Simulation summary

r²SCAN+rVV10 predicts that a vacuum-separated Hf0.5Zr0.5O2 (-111) slab containing 5 cation layers and constructed from the monoclinic structure (space group P21/c) (Hf and Zr in alternate planes, 1×2 cell, bare) (remark: not checked against measurements) has an effective coordination number (ECoN) of cation layer 1, counted from the surface (average of the two surfaces) of 5.8, an effective coordination number (ECoN) of cation layer 2, counted from the surface (average of the two surfaces) of 6.8 and an effective coordination number (ECoN) of cation layer 3, counted from the surface (average of the two surfaces) of 6.7. r²SCAN+rVV10 gives a substrate-free ZrO2 film with a thickness of 6 cation layers, cut parallel to the (001) plane of the polar Pca21 crystal (polar axis c, with 1 × (O added as a peroxide) on each face per 27 Å² cell, faces named by its polarization as cut) (remark: not checked against measurements; the film left that phase as it relaxed, and what it became depends on the search) an effective coordination number in cation layer 1, counted from the positively polarized surface of 5.9, an effective coordination number in cation layer 2, counted from the positively polarized surface of 6.4, an effective coordination number in cation layer 3, counted from the positively polarized surface of 6.5, an effective coordination number in cation layer 4, counted from the positively polarized surface of 6.5, an effective coordination number in cation layer 5, counted from the positively polarized surface of 6.4 and an effective coordination number in cation layer 6, counted from the positively polarized surface of 5.7. r²SCAN+rVV10 predicts that a freestanding HfO2 membrane with (112) faces and 8 cation layers, derived from the tetragonal P42/nmc polymorph (indexed on a 3.6 × 3.6 × 5.2 Å cell, at +3% biaxial strain, bare) (remark: not checked against measurements; the film left that phase as it relaxed, and what it became depends on the search) has an effective coordination number (ECoN) of cation layer 1, counted from the surface (average of the two surfaces) of 3.9, an effective coordination number (ECoN) of cation layer 2, counted from the surface (average of the two surfaces) of 5.8, an effective coordination number (ECoN) of cation layer 3, counted from the surface (average of the two surfaces) of 5.8 and an effective coordination number (ECoN) of cation layer 4, counted from the surface (average of the two surfaces) of 5.9. r²SCAN+rVV10 predicts that an unsupported (0001) slab of corundum-type α-Al2O3 (space group R-3c) containing 6 cation layers (indexed on a 4.8 × 4.8 × 13.0 Å cell, bare) (remark: not checked against measurements) has an effective coordination number (ECoN) of cation layer 1, counted from the surface (average of the two surfaces) of 4.3, an effective coordination number (ECoN) of cation layer 2, counted from the surface (average of the two surfaces) of 5.9 and an effective coordination number (ECoN) of cation layer 3, counted from the surface (average of the two surfaces) of 5.8. r²SCAN+rVV10 predicts that a free-standing (110) film of 3 cation layers cut from zinc blende (F-43m) AlN (indexed on a 4.4 × 4.4 × 4.4 Å cell, bare) (remark: not checked against measurements) has an effective coordination number (ECoN) of cation layer 1, counted from the surface (average of the two surfaces) of 2.9 and an effective coordination number (ECoN) of cation layer 2, counted from the surface (average of the two surfaces) of 4.0. r²SCAN+rVV10 gives a free-standing (001) film of 10 cation layers cut from α-PbO2-type (Pbcn) TiO2 (indexed on a 4.5 × 5.5 × 4.9 Å cell, bare) (remark: not checked against measurements) an effective coordination number (ECoN) of cation layer 1, counted from the surface (average of the two surfaces) of 4.3, an effective coordination number (ECoN) of cation layer 2, counted from the surface (average of the two surfaces) of 5.6, an effective coordination number (ECoN) of cation layer 3, counted from the surface (average of the two surfaces) of 5.5, an effective coordination number (ECoN) of cation layer 4, counted from the surface (average of the two surfaces) of 5.6 and an effective coordination number (ECoN) of cation layer 5, counted from the surface (average of the two surfaces) of 5.6.